Relaxed structures from a DFT study of Ta on Si's site at the threading edge (a-type) dislocation in SiC (P63mc)

They can include metastable forms and reference structures, such as a clean host or a free molecule. Learned potentials proposed many of the starting structures, and made any amorphous part.

The defect in the dipole's cell (C240Si239Ta, net moment 1 μB), relaxed in r2SCAN:
480
Lattice="13.9724 -16.1839 0.0157 16.7774 16.1839 -0.0009 0 0 10.0766" pbc="T T T"
Si 3.011 -3.271 0.006
Si 8.905 -3.334 0.008
Si 11.854 -3.2 0.008
Si 9.947 -0.526 0.008
Si 12.96 -0.445 0.007
Si 16.017 -0.381 0.013
Si 23.348 -0.288 0.017
Si 4.048 2.111 0.009
Si 7.645 2.098 0.022
Si 10.844 2.242 0.004
Si 9.007 4.913 0.001
Si 21.184 5.191 0.008
Si 16.813 13.045 0
Si 4.81 -0.773 0.076
Si 7.116 -0.805 0.111
Si 19.148 -0.233 0.081
C 5.96 -3.473 1.849
C 14.845 -13.964 1.899
C 10.427 -11.251 1.888
C 13.496 -11.273 1.897
C 16.628 -11.309 1.907
C 8.995 -8.599 1.883
C 12.038 -8.605 1.892
C 15.119 -8.584 1.9
C 18.234 -8.563 1.906
C 21.333 -8.542 1.908
C 7.484 -6.013 1.875
C 10.505 -5.967 1.886
C 13.533 -5.903 1.895
C 16.624 -5.834 1.899
C 22.909 -5.774 1.903
C 19.761 -5.732 1.91
C 8.911 -3.37 1.884
C 3.026 -3.265 1.887
C 11.855 -3.226 1.896
C 14.891 -3.162 1.898
C 24.614 -3.073 1.907
C 18.035 -3.033 1.907
C 21.4 -3.015 1.885
C 7.305 -0.765 1.935
C 4.682 -0.679 1.926
C 1.84 -0.492 1.875
C 10.036 -0.548 1.887
C 12.972 -0.455 1.893
C 15.985 -0.386 1.899
C 26.54 -0.412 1.898
C 29.596 -0.443 1.897
C 23.45 -0.289 1.902
C 18.976 -0.058 1.924
C 4.103 2.101 1.896
C 7.499 2.057 1.904
C 10.768 2.212 1.894
C 13.867 2.301 1.885
C 25.5 2.312 1.879
C 28.517 2.252 1.891
C 16.812 2.43 1.866
C 22.565 2.478 1.851
C 19.734 2.563 1.851
C 5.817 4.817 1.893
C 8.974 4.886 1.901
C 12.099 4.974 1.892
C 15.149 5.048 1.884
C 24.182 5.018 1.88
C 18.161 5.104 1.88
C 21.179 5.134 1.875
C 22.722 7.644 1.876
C 10.471 7.667 1.892
C 13.561 7.703 1.888
C 16.613 7.718 1.883
C 19.652 7.691 1.879
C 21.202 10.214 1.874
C 18.179 10.33 1.883
C 12.056 10.389 1.888
C 15.14 10.378 1.885
C 16.821 13.032 1.887
C 13.768 13.063 1.887
Si 13.212 -14.859 2.526
Si 11.919 -12.16 2.524
Si 15.017 -12.182 2.523
Si 10.499 -9.493 2.523
Si 13.566 -9.492 2.525
Si 16.671 -9.49 2.525
Si 19.788 -9.508 2.525
Si 9 -6.865 2.522
Si 5.948 -6.825 2.521
Si 12.032 -6.839 2.524
Si 15.098 -6.78 2.525
Si 18.216 -6.711 2.526
Si 21.329 -6.683 2.53
Si 4.452 -4.252 2.514
Si 7.456 -4.298 2.515
Si 10.424 -4.217 2.521
Si 13.416 -4.117 2.524
Si 16.519 -4.019 2.525
Si 22.977 -3.96 2.539
Si 26.141 -4.003 2.533
Si 19.729 -3.858 2.537
Si 5.982 -1.772 2.51
Si 8.733 -1.627 2.52
Si 3.195 -1.503 2.533
Si 11.573 -1.44 2.52
Si 14.565 -1.372 2.514
Si 24.916 -1.288 2.541
Si 28.009 -1.345 2.53
Si 17.694 -1.217 2.51
Si 5.704 0.982 2.472
Si 9.277 1.171 2.505
Si 2.37 1.257 2.505
Si 12.43 1.32 2.514
Si 15.457 1.397 2.512
Si 26.927 1.358 2.526
Si 23.932 1.477 2.519
Si 18.35 1.585 2.472
Si 4.207 3.917 2.501
Si 7.417 3.895 2.501
Si 10.589 4.017 2.511
Si 13.677 4.093 2.515
Si 25.645 4.077 2.519
Si 16.688 4.179 2.512
Si 22.634 4.188 2.513
Si 19.696 4.255 2.515
Si 8.929 6.722 2.516
Si 12.036 6.776 2.517
Si 15.098 6.817 2.518
Si 18.132 6.838 2.519
Si 21.181 6.84 2.522
Si 24.227 6.752 2.519
Si 19.667 9.413 2.52
Si 10.486 9.485 2.516
Si 13.588 9.487 2.517
Si 16.643 9.471 2.519
Si 15.261 12.148 2.518
Si 18.271 12.079 2.521
Si 17.067 14.806 2.516
Si 21.856 -1.313 2.586
Ta 21.092 1.095 2.564
C 5.96 -1.862 4.327
C 13.26 -14.865 4.425
C 11.942 -12.169 4.419
C 15.036 -12.185 4.423
C 10.507 -9.503 4.414
C 13.575 -9.499 4.421
C 16.677 -9.492 4.428
C 19.791 -9.52 4.434
C 9.002 -6.877 4.405
C 12.031 -6.851 4.415
C 5.945 -6.835 4.401
C 15.094 -6.789 4.425
C 18.218 -6.714 4.433
C 21.329 -6.69 4.437
C 4.446 -4.28 4.387
C 7.457 -4.329 4.391
C 10.42 -4.243 4.405
C 13.394 -4.133 4.419
C 16.497 -4.036 4.43
C 26.167 -4.017 4.434
C 19.734 -3.83 4.443
C 8.758 -1.704 4.401
C 3.238 -1.526 4.407
C 11.528 -1.469 4.415
C 14.503 -1.401 4.412
C 28.069 -1.358 4.424
C 17.597 -1.293 4.401
C 22.026 -1.302 4.379
C 24.999 -1.309 4.425
C 5.652 1.06 4.416
C 9.253 1.173 4.423
C 2.408 1.26 4.416
C 12.376 1.308 4.42
C 26.976 1.347 4.419
C 15.397 1.384 4.417
C 23.976 1.424 4.41
C 18.285 1.595 4.401
C 21.099 1.592 4.441
C 4.212 3.926 4.411
C 7.408 3.868 4.415
C 10.575 4.006 4.416
C 13.657 4.078 4.416
C 25.663 4.058 4.413
C 16.667 4.167 4.41
C 22.655 4.192 4.396
C 19.665 4.269 4.396
C 8.922 6.708 4.419
C 24.232 6.748 4.405
C 12.031 6.765 4.417
C 15.093 6.807 4.412
C 18.123 6.835 4.403
C 21.177 6.833 4.399
C 19.665 9.402 4.398
C 10.49 9.476 4.421
C 13.597 9.477 4.415
C 16.649 9.465 4.407
C 15.287 12.137 4.41
C 18.29 12.068 4.4
C 17.121 14.79 4.411
C 22.985 -3.966 4.451
Si 14.876 -13.97 5.046
Si 10.439 -11.263 5.044
Si 13.51 -11.282 5.043
Si 16.634 -11.314 5.04
Si 8.996 -8.61 5.042
Si 12.04 -8.616 5.043
Si 15.119 -8.593 5.043
Si 18.235 -8.572 5.045
Si 21.331 -8.553 5.047
Si 7.48 -6.034 5.041
Si 10.498 -5.985 5.043
Si 13.521 -5.916 5.043
Si 16.613 -5.848 5.045
Si 19.764 -5.737 5.045
Si 5.956 -3.521 5.045
Si 8.899 -3.426 5.048
Si 3.051 -3.281 5.034
Si 11.824 -3.244 5.042
Si 14.855 -3.176 5.043
Si 18.005 -3.061 5.049
Si 24.652 -3.082 5.049
Si 4.795 -0.699 5.001
Si 12.894 -0.468 5.048
Si 15.864 -0.374 5.05
Si 26.612 -0.422 5.046
Si 23.528 -0.341 5.026
Si 7.489 2.014 5.039
Si 4.104 2.113 5.022
Si 10.741 2.207 5.039
Si 28.551 2.241 5.046
Si 13.825 2.29 5.044
Si 25.521 2.289 5.048
Si 22.588 2.447 5.035
Si 19.713 2.552 5.043
Si 5.817 4.805 5.03
Si 8.965 4.864 5.028
Si 12.087 4.963 5.035
Si 15.137 5.037 5.04
Si 24.191 5.008 5.037
Si 18.148 5.101 5.038
Si 21.177 5.109 5.031
Si 22.718 7.631 5.039
Si 10.471 7.657 5.034
Si 13.563 7.694 5.037
Si 16.613 7.712 5.038
Si 19.651 7.68 5.037
Si 21.199 10.198 5.039
Si 18.19 10.322 5.036
Si 12.071 10.379 5.036
Si 15.155 10.371 5.037
Si 16.855 13.022 5.036
Si 13.805 13.057 5.034
Si 22.914 -5.779 5.054
Si 21.435 -2.943 5.07
Si 7.274 -1.028 5.099
Si 9.961 -0.564 5.063
Si 1.917 -0.503 5.056
Si 29.662 -0.453 5.053
Si 18.661 -0.039 5.109
Si 16.776 2.422 5.059
C 14.866 -13.966 6.941
C 13.503 -11.27 6.933
C 16.627 -11.306 6.935
C 10.438 -11.248 6.929
C 9.004 -8.581 6.922
C 12.04 -8.597 6.93
C 15.117 -8.584 6.936
C 18.234 -8.574 6.944
C 21.333 -8.549 6.946
C 7.486 -6 6.915
C 10.496 -5.949 6.924
C 13.523 -5.896 6.933
C 16.617 -5.844 6.942
C 19.753 -5.741 6.944
C 5.955 -3.499 6.906
C 8.873 -3.353 6.914
C 3.043 -3.279 6.904
C 11.817 -3.219 6.926
C 14.864 -3.161 6.934
C 18.008 -3.063 6.945
C 24.602 -3.064 6.947
C 5.135 -0.783 6.875
C 6.774 -0.809 6.888
C 2.038 -0.507 6.938
C 9.805 -0.55 6.94
C 12.867 -0.464 6.933
C 15.904 -0.403 6.929
C 26.605 -0.419 6.936
C 29.682 -0.45 6.941
C 18.936 -0.296 6.896
C 23.556 -0.335 6.911
C 4.106 2.116 6.926
C 7.581 2.09 6.936
C 10.788 2.229 6.935
C 28.542 2.248 6.935
C 13.866 2.298 6.934
C 25.518 2.302 6.931
C 16.85 2.378 6.938
C 22.625 2.545 6.898
C 19.73 2.586 6.907
C 5.828 4.798 6.932
C 8.991 4.9 6.924
C 12.105 4.986 6.927
C 15.158 5.04 6.927
C 18.155 5.122 6.915
C 24.203 5.052 6.916
C 21.179 5.173 6.899
C 10.47 7.681 6.93
C 13.565 7.708 6.927
C 16.613 7.729 6.921
C 19.647 7.711 6.913
C 22.724 7.669 6.914
C 21.198 10.223 6.912
C 18.184 10.339 6.916
C 12.056 10.397 6.93
C 15.147 10.386 6.924
C 16.85 13.034 6.919
C 13.782 13.067 6.924
C 22.884 -5.742 6.953
C 21.316 -2.876 6.967
Si 4.581 -2.492 7.545
Si 22.33 0.845 7.539
Si 16.52 -13.109 7.569
Si 13.356 -13.048 7.567
Si 11.988 -10.369 7.564
Si 15.081 -10.388 7.564
Si 18.226 -10.43 7.566
Si 8.96 -10.317 7.563
Si 7.488 -7.715 7.562
Si 10.52 -7.705 7.563
Si 13.567 -7.689 7.564
Si 16.662 -7.667 7.565
Si 19.776 -7.611 7.566
Si 5.958 -5.183 7.563
Si 8.963 -5.098 7.567
Si 11.968 -5.005 7.562
Si 15.025 -4.962 7.563
Si 18.138 -4.883 7.565
Si 24.491 -4.864 7.568
Si 21.315 -4.78 7.569
Si 7.344 -2.548 7.569
Si 10.247 -2.331 7.564
Si 13.257 -2.255 7.562
Si 16.331 -2.194 7.564
Si 26.259 -2.19 7.567
Si 19.517 -2.064 7.562
Si 23.08 -2.078 7.569
Si 3.758 0.341 7.566
Si 8.088 0.337 7.586
Si 0.563 0.447 7.559
Si 11.229 0.453 7.57
Si 14.284 0.521 7.571
Si 25.161 0.537 7.565
Si 28.212 0.48 7.569
Si 17.274 0.62 7.583
Si 20.114 0.907 7.552
Si 5.836 2.928 7.569
Si 9.12 3.093 7.558
Si 12.27 3.196 7.562
Si 27.072 3.172 7.566
Si 15.305 3.269 7.57
Si 24.126 3.323 7.559
Si 18.245 3.398 7.567
Si 21.191 3.481 7.554
Si 7.386 5.774 7.553
Si 10.517 5.862 7.555
Si 13.609 5.923 7.558
Si 16.64 5.979 7.56
Si 19.658 5.996 7.559
Si 22.714 5.955 7.56
Si 21.189 8.511 7.559
Si 8.905 8.593 7.555
Si 12.02 8.599 7.556
Si 15.098 8.616 7.557
Si 18.143 8.595 7.557
Si 19.73 11.16 7.556
Si 13.636 11.288 7.554
Si 16.706 11.265 7.555
Si 18.426 13.903 7.555
Si 15.383 13.962 7.553
C 8.95 -10.31 9.445
C 7.491 -7.698 9.441
C 5.962 -5.151 9.434
C 8.981 -5.08 9.448
C 4.525 -2.477 9.429
C 7.402 -2.505 9.434
C 3.569 0.37 9.435
C 8.287 0.377 9.442
C 20.406 0.895 9.438
C 22.039 0.857 9.433
C 15.35 3.283 9.447
C 24.095 3.326 9.427
C 18.287 3.397 9.428
C 21.196 3.528 9.416
C 16.652 5.983 9.445
C 19.661 6.013 9.437
C 22.718 5.974 9.436
C 21.194 8.524 9.44
C 15.095 8.623 9.45
C 18.139 8.603 9.444
C 19.716 11.167 9.445
C 16.688 11.275 9.449
C 18.375 13.915 9.446
C 15.335 13.97 9.448
C 14.437 -15.724 9.459
C 16.491 -13.099 9.472
C 13.319 -13.037 9.461
C 11.975 -10.359 9.456
C 15.071 -10.379 9.466
C 18.227 -10.429 9.473
C 10.522 -7.696 9.451
C 13.569 -7.677 9.46
C 16.666 -7.659 9.467
C 19.776 -7.601 9.473
C 22.877 -7.587 9.473
C 11.985 -4.987 9.457
C 15.043 -4.947 9.462
C 18.151 -4.868 9.469
C 24.476 -4.858 9.47
C 21.315 -4.783 9.47
C 10.299 -2.306 9.453
C 13.31 -2.237 9.459
C 16.386 -2.176 9.465
C 26.21 -2.185 9.467
C 23.027 -2.084 9.477
C 19.576 -2.046 9.491
C 11.342 0.476 9.451
C 14.386 0.536 9.458
C 28.129 0.49 9.461
C 17.438 0.618 9.452
C 25.034 0.55 9.46
C 5.841 2.887 9.466
C 9.153 3.109 9.465
C 12.312 3.212 9.457
C 27.036 3.185 9.451
C 7.387 5.777 9.46
C 10.528 5.872 9.458
C 13.622 5.933 9.452
C 12.017 8.607 9.454
C 13.617 11.296 9.451
Si 14.815 -13.96 10.085
Si 13.482 -11.263 10.083
Si 16.61 -11.301 10.086
Si 10.417 -11.238 10.081
Si 8.996 -8.575 10.081
Si 12.034 -8.589 10.081
Si 15.112 -8.576 10.083
Si 18.233 -8.57 10.084
Si 21.333 -8.542 10.086
Si 7.485 -5.979 10.081
Si 10.504 -5.941 10.082
Si 13.534 -5.884 10.081
Si 16.626 -5.831 10.081
Si 19.755 -5.742 10.085
Si 22.887 -5.743 10.081
Si 5.956 -3.435 10.064
Si 14.9 -3.143 10.082
Si 24.577 -3.051 10.087
Si 18.043 -3.041 10.084
Si 21.324 -2.923 10.07
Si 1.907 -0.496 10.068
Si 26.504 -0.404 10.088
Si 29.598 -0.44 10.087
Si 13.925 2.314 10.078
Si 25.461 2.318 10.076
Si 28.49 2.257 10.083
Si 16.919 2.395 10.069
Si 22.565 2.54 10.078
Si 19.811 2.576 10.081
Si 5.828 4.797 10.07
Si 12.126 4.998 10.076
Si 24.184 5.05 10.08
Si 15.18 5.053 10.076
Si 18.182 5.123 10.081
Si 10.476 7.688 10.073
Si 13.569 7.717 10.075
Si 16.618 7.732 10.077
Si 19.652 7.723 10.079
Si 22.727 7.679 10.078
Si 21.202 10.243 10.078
Si 18.174 10.343 10.077
Si 12.047 10.407 10.072
Si 15.136 10.394 10.075
Si 13.748 13.079 10.073

The defect in the dipole's cell (C240Si239Ta, net moment 1 μB), relaxed in r2SCAN:
480
Lattice="13.9724 -16.1839 0.0157 16.7774 16.1839 -0.0009 0 0 10.0766" pbc="T T T"
Si 13.487 -11.262 0.012
Si 10.423 -11.237 0.015
Si 8.999 -8.572 0.013
Si 12.036 -8.588 0.01
Si 7.485 -5.978 0.009
Si 10.504 -5.939 0.008
Si 3.01 -3.273 0.008
Si 8.903 -3.333 0.01
Si 11.85 -3.199 0.007
Si 24.586 -3.057 0.018
Si 9.942 -0.523 0.006
Si 26.521 -0.407 0.024
Si 29.605 -0.441 0.016
Si 19.137 -0.259 0.035
Si 4.052 2.113 0.012
Si 7.645 2.101 0.023
Si 25.474 2.315 0.021
Si 28.498 2.256 0.015
Si 24.19 5.057 0.021
Si 21.185 5.192 0.019
Si 19.651 7.721 0.006
Si 22.728 7.679 0.01
Si 21.202 10.242 0.005
Si 18.173 10.341 0.003
Si 16.815 13.043 0.003
Si 13.753 13.076 0.002
Si 4.808 -0.773 0.078
Si 7.112 -0.803 0.113
Si 23.393 -0.312 0.087
Si 22.571 2.561 0.076
C 19.75 2.544 1.84
C 14.851 -13.964 1.903
C 10.431 -11.252 1.898
C 13.499 -11.273 1.902
C 16.631 -11.307 1.909
C 8.998 -8.598 1.891
C 12.039 -8.606 1.896
C 15.118 -8.585 1.901
C 18.236 -8.555 1.906
C 21.332 -8.531 1.909
C 7.483 -6.014 1.88
C 10.503 -5.965 1.889
C 13.53 -5.904 1.895
C 16.618 -5.839 1.896
C 19.763 -5.708 1.91
C 22.896 -5.738 1.907
C 5.958 -3.475 1.852
C 8.906 -3.368 1.886
C 3.026 -3.267 1.89
C 11.849 -3.225 1.895
C 14.881 -3.164 1.893
C 24.627 -3.081 1.91
C 18.013 -3.047 1.895
C 21.38 -2.882 1.897
C 7.296 -0.761 1.938
C 4.679 -0.682 1.928
C 1.843 -0.493 1.877
C 10.027 -0.545 1.885
C 12.957 -0.455 1.886
C 15.953 -0.39 1.885
C 26.563 -0.414 1.908
C 29.606 -0.445 1.902
C 23.519 -0.319 1.937
C 18.891 -0.115 1.853
C 4.109 2.1 1.898
C 7.501 2.06 1.904
C 10.768 2.216 1.891
C 13.869 2.301 1.878
C 25.507 2.307 1.896
C 28.524 2.251 1.9
C 16.835 2.409 1.854
C 22.591 2.477 1.923
C 5.819 4.822 1.893
C 8.974 4.891 1.9
C 12.097 4.977 1.889
C 15.152 5.04 1.879
C 24.193 5.021 1.894
C 18.159 5.099 1.873
C 21.186 5.124 1.887
C 22.724 7.641 1.885
C 10.467 7.678 1.892
C 13.562 7.698 1.887
C 16.612 7.714 1.882
C 19.653 7.686 1.882
C 21.202 10.211 1.878
C 18.18 10.326 1.885
C 12.059 10.385 1.889
C 15.141 10.374 1.887
C 16.823 13.029 1.89
C 13.773 13.06 1.892
Si 13.22 -14.86 2.532
Si 11.925 -12.161 2.532
Si 15.022 -12.181 2.527
Si 10.502 -9.493 2.531
Si 13.568 -9.492 2.529
Si 16.674 -9.486 2.527
Si 19.79 -9.5 2.526
Si 9.001 -6.863 2.528
Si 5.948 -6.825 2.527
Si 12.03 -6.838 2.527
Si 15.096 -6.782 2.524
Si 18.218 -6.699 2.526
Si 21.327 -6.664 2.53
Si 4.451 -4.254 2.518
Si 7.454 -4.298 2.518
Si 10.421 -4.215 2.523
Si 13.409 -4.119 2.522
Si 16.507 -4.028 2.52
Si 26.145 -4.012 2.536
Si 22.96 -3.897 2.545
Si 19.727 -3.815 2.536
Si 5.978 -1.774 2.513
Si 8.726 -1.623 2.522
Si 3.195 -1.506 2.536
Si 11.563 -1.439 2.518
Si 14.543 -1.376 2.51
Si 17.64 -1.254 2.494
Si 24.951 -1.313 2.55
Si 28.024 -1.349 2.537
Si 5.714 0.977 2.472
Si 9.278 1.177 2.504
Si 2.376 1.256 2.508
Si 12.429 1.321 2.509
Si 15.461 1.392 2.502
Si 23.953 1.448 2.545
Si 26.938 1.355 2.537
Si 18.376 1.549 2.471
Si 4.212 3.919 2.502
Si 7.418 3.899 2.5
Si 10.588 4.021 2.509
Si 13.676 4.091 2.51
Si 25.653 4.072 2.534
Si 16.691 4.163 2.505
Si 19.686 4.26 2.514
Si 8.926 6.73 2.515
Si 12.032 6.78 2.516
Si 15.098 6.81 2.516
Si 18.13 6.835 2.519
Si 21.182 6.838 2.529
Si 24.233 6.757 2.532
Si 19.667 9.41 2.523
Si 10.477 9.502 2.518
Si 13.589 9.482 2.518
Si 16.642 9.468 2.52
Si 15.263 12.144 2.521
Si 18.272 12.076 2.523
Si 17.073 14.804 2.519
Si 21.83 -1.083 2.632
Si 21.111 1.57 2.614
Si 22.656 4.209 2.553
C 5.958 -1.864 4.33
C 13.264 -14.865 4.431
C 11.944 -12.17 4.427
C 15.039 -12.185 4.427
C 10.508 -9.504 4.422
C 13.575 -9.499 4.425
C 16.679 -9.49 4.429
C 19.792 -9.516 4.434
C 9.003 -6.876 4.411
C 12.029 -6.852 4.418
C 5.945 -6.835 4.407
C 15.092 -6.789 4.425
C 18.218 -6.707 4.432
C 21.328 -6.682 4.437
C 4.445 -4.282 4.39
C 7.455 -4.33 4.394
C 10.416 -4.242 4.406
C 13.388 -4.135 4.417
C 16.491 -4.036 4.424
C 26.172 -4.023 4.436
C 19.734 -3.817 4.44
C 8.753 -1.702 4.401
C 3.238 -1.528 4.41
C 11.521 -1.468 4.412
C 14.495 -1.4 4.406
C 28.074 -1.36 4.431
C 17.584 -1.284 4.385
C 21.957 -1.262 4.403
C 25.008 -1.32 4.428
C 5.656 1.058 4.417
C 9.252 1.175 4.421
C 2.412 1.26 4.419
C 12.373 1.309 4.414
C 26.978 1.346 4.432
C 15.396 1.378 4.405
C 23.978 1.413 4.427
C 18.294 1.589 4.376
C 21.089 1.647 4.416
C 4.214 3.926 4.412
C 7.408 3.871 4.415
C 10.573 4.008 4.413
C 13.655 4.076 4.41
C 25.664 4.056 4.429
C 16.667 4.162 4.402
C 22.668 4.207 4.424
C 19.652 4.29 4.391
C 8.921 6.712 4.418
C 12.03 6.766 4.415
C 15.093 6.804 4.41
C 18.117 6.841 4.402
C 21.179 6.835 4.406
C 24.237 6.753 4.417
C 19.664 9.401 4.401
C 10.489 9.477 4.422
C 13.598 9.474 4.415
C 16.647 9.466 4.407
C 15.289 12.136 4.413
C 18.29 12.066 4.403
C 17.124 14.788 4.415
C 22.988 -3.962 4.453
Si 13.513 -11.281 5.048
Si 16.637 -11.311 5.042
Si 9.001 -8.606 5.05
Si 12.042 -8.616 5.048
Si 15.12 -8.591 5.045
Si 18.237 -8.566 5.045
Si 21.331 -8.545 5.046
Si 7.48 -6.033 5.046
Si 10.498 -5.982 5.046
Si 13.52 -5.915 5.043
Si 16.611 -5.845 5.043
Si 19.764 -5.722 5.04
Si 5.954 -3.522 5.048
Si 8.896 -3.424 5.05
Si 3.05 -3.282 5.037
Si 11.82 -3.243 5.041
Si 14.849 -3.175 5.037
Si 17.999 -3.051 5.035
Si 24.655 -3.09 5.049
Si 21.443 -2.914 5.049
Si 4.793 -0.7 5.004
Si 12.891 -0.469 5.042
Si 15.88 -0.386 5.031
Si 23.502 -0.368 5.001
Si 18.791 -0.067 5.017
Si 7.491 2.017 5.038
Si 4.108 2.114 5.024
Si 10.74 2.209 5.036
Si 13.827 2.285 5.035
Si 16.785 2.407 5.036
Si 22.576 2.436 5.014
Si 19.708 2.562 5.012
Si 5.818 4.809 5.031
Si 8.964 4.868 5.026
Si 12.086 4.963 5.031
Si 15.136 5.032 5.033
Si 18.138 5.108 5.033
Si 21.173 5.11 5.035
Si 22.72 7.633 5.046
Si 10.47 7.659 5.033
Si 13.562 7.69 5.036
Si 16.609 7.714 5.037
Si 19.648 7.68 5.039
Si 21.199 10.198 5.043
Si 18.189 10.321 5.038
Si 12.072 10.375 5.037
Si 15.154 10.37 5.038
Si 16.856 13.021 5.038
Si 13.807 13.054 5.037
Si 14.88 -13.97 5.051
Si 10.442 -11.264 5.053
Si 22.914 -5.771 5.05
Si 7.27 -1.025 5.1
Si 9.956 -0.562 5.062
Si 1.919 -0.503 5.059
Si 29.665 -0.454 5.058
Si 26.612 -0.427 5.053
Si 28.554 2.24 5.054
Si 25.518 2.284 5.059
Si 24.2 5.016 5.056
C 14.869 -13.965 6.945
C 13.506 -11.269 6.938
C 16.629 -11.304 6.938
C 10.441 -11.247 6.939
C 9.007 -8.579 6.93
C 12.041 -8.597 6.935
C 15.117 -8.584 6.938
C 18.235 -8.57 6.943
C 21.332 -8.545 6.946
C 7.485 -6.001 6.92
C 10.495 -5.948 6.927
C 13.521 -5.898 6.933
C 16.613 -5.845 6.939
C 19.753 -5.735 6.943
C 5.954 -3.5 6.909
C 8.869 -3.352 6.916
C 3.042 -3.28 6.906
C 11.812 -3.22 6.925
C 14.855 -3.165 6.928
C 17.998 -3.069 6.933
C 5.133 -0.784 6.877
C 6.77 -0.809 6.89
C 2.041 -0.508 6.941
C 9.796 -0.549 6.94
C 12.85 -0.466 6.928
C 29.689 -0.45 6.946
C 15.867 -0.412 6.914
C 23.632 -0.419 6.878
C 26.619 -0.419 6.945
C 18.837 -0.321 6.865
C 4.108 2.117 6.928
C 7.579 2.091 6.936
C 10.784 2.23 6.932
C 28.546 2.248 6.943
C 13.857 2.296 6.926
C 25.518 2.304 6.948
C 16.839 2.372 6.921
C 19.701 2.625 6.888
C 22.634 2.591 6.895
C 5.828 4.801 6.932
C 8.989 4.903 6.922
C 12.102 4.986 6.924
C 15.154 5.038 6.921
C 18.144 5.133 6.913
C 24.212 5.059 6.936
C 21.177 5.173 6.908
C 10.468 7.682 6.93
C 13.566 7.704 6.926
C 16.609 7.731 6.92
C 19.646 7.71 6.915
C 22.723 7.667 6.922
C 21.197 10.221 6.916
C 18.184 10.337 6.918
C 12.06 10.389 6.932
C 15.147 10.386 6.925
C 16.851 13.032 6.922
C 13.786 13.065 6.927
C 22.884 -5.741 6.954
C 24.617 -3.089 6.951
C 21.322 -2.877 6.958
Si 4.58 -2.492 7.548
Si 19.5 -2.067 7.544
Si 19.944 0.92 7.468
Si 16.523 -13.107 7.571
Si 13.36 -13.047 7.572
Si 11.993 -10.368 7.57
Si 15.084 -10.386 7.567
Si 18.228 -10.425 7.567
Si 8.97 -10.31 7.576
Si 7.489 -7.714 7.569
Si 10.523 -7.702 7.569
Si 13.567 -7.688 7.566
Si 16.662 -7.666 7.564
Si 19.777 -7.604 7.565
Si 22.876 -7.587 7.572
Si 5.957 -5.183 7.566
Si 8.962 -5.097 7.57
Si 11.967 -5.004 7.563
Si 15.022 -4.963 7.561
Si 18.134 -4.883 7.558
Si 24.496 -4.881 7.571
Si 21.314 -4.774 7.571
Si 7.342 -2.546 7.571
Si 10.243 -2.33 7.564
Si 13.251 -2.254 7.558
Si 16.321 -2.195 7.554
Si 26.264 -2.195 7.572
Si 23.093 -2.127 7.573
Si 3.759 0.342 7.568
Si 8.083 0.338 7.586
Si 0.568 0.447 7.563
Si 11.221 0.454 7.566
Si 14.267 0.517 7.559
Si 25.181 0.533 7.58
Si 28.223 0.48 7.576
Si 17.232 0.603 7.556
Si 5.837 2.931 7.569
Si 9.117 3.095 7.556
Si 12.265 3.196 7.556
Si 27.079 3.174 7.576
Si 15.298 3.263 7.558
Si 24.143 3.338 7.589
Si 18.212 3.411 7.559
Si 21.169 3.488 7.568
Si 7.385 5.779 7.553
Si 10.515 5.864 7.553
Si 13.607 5.92 7.555
Si 16.63 5.983 7.557
Si 19.65 5.997 7.563
Si 22.715 5.957 7.571
Si 21.188 8.51 7.563
Si 12.021 8.594 7.556
Si 15.095 8.616 7.557
Si 18.14 8.594 7.558
Si 19.729 11.159 7.559
Si 13.636 11.285 7.557
Si 16.705 11.264 7.557
Si 18.426 13.903 7.558
Si 15.386 13.96 7.557
Ta 22.259 0.793 7.657
C 7.492 -7.699 9.448
C 5.962 -5.153 9.438
C 4.523 -2.478 9.431
C 7.4 -2.504 9.437
C 3.57 0.371 9.437
C 8.281 0.378 9.442
C 11.335 0.478 9.447
C 14.376 0.536 9.447
C 17.424 0.615 9.426
C 20.446 0.868 9.382
C 15.351 3.279 9.437
C 18.29 3.388 9.422
C 21.205 3.522 9.431
C 13.622 5.931 9.449
C 16.651 5.979 9.442
C 19.662 6.008 9.441
C 22.72 5.971 9.447
C 21.194 8.521 9.445
C 15.095 8.62 9.449
C 18.139 8.6 9.446
C 19.716 11.165 9.448
C 18.376 13.914 9.449
C 14.441 -15.723 9.463
C 16.494 -13.097 9.475
C 13.324 -13.036 9.467
C 11.978 -10.359 9.463
C 15.073 -10.378 9.469
C 18.228 -10.425 9.474
C 8.955 -10.309 9.457
C 10.523 -7.695 9.457
C 13.569 -7.677 9.463
C 16.665 -7.658 9.466
C 19.776 -7.592 9.473
C 22.876 -7.578 9.475
C 8.98 -5.079 9.452
C 11.983 -4.987 9.458
C 15.04 -4.948 9.459
C 18.147 -4.868 9.462
C 24.479 -4.859 9.472
C 21.314 -4.766 9.477
C 10.295 -2.305 9.453
C 13.304 -2.236 9.455
C 16.377 -2.178 9.456
C 26.216 -2.185 9.473
C 23.034 -2.08 9.482
C 19.565 -2.05 9.467
C 25.045 0.55 9.479
C 28.137 0.491 9.467
C 5.842 2.89 9.467
C 9.152 3.112 9.464
C 12.31 3.213 9.452
C 27.04 3.186 9.461
C 24.096 3.324 9.461
C 7.387 5.782 9.46
C 10.527 5.876 9.457
C 12.018 8.606 9.454
C 13.619 11.294 9.453
C 16.689 11.273 9.451
C 15.338 13.969 9.452
C 22.021 0.846 9.661
Si 14.82 -13.959 10.09
Si 16.614 -11.298 10.089
Si 15.114 -8.575 10.084
Si 18.234 -8.564 10.084
Si 21.332 -8.534 10.087
Si 13.532 -5.884 10.082
Si 16.624 -5.831 10.078
Si 19.754 -5.731 10.087
Si 22.882 -5.73 10.088
Si 5.954 -3.436 10.067
Si 14.894 -3.144 10.078
Si 18.031 -3.045 10.075
Si 21.318 -2.898 10.083
Si 1.91 -0.496 10.071
Si 12.952 -0.444 10.078
Si 16.005 -0.383 10.078
Si 10.842 2.244 10.077
Si 13.923 2.312 10.07
Si 16.916 2.383 10.06
Si 19.815 2.565 10.06
Si 5.829 4.802 10.071
Si 9.006 4.917 10.077
Si 12.124 4.999 10.073
Si 15.178 5.048 10.071
Si 18.18 5.118 10.077
Si 10.473 7.693 10.073
Si 13.569 7.714 10.074
Si 16.617 7.729 10.077
Si 12.048 10.404 10.074
Si 15.137 10.391 10.076
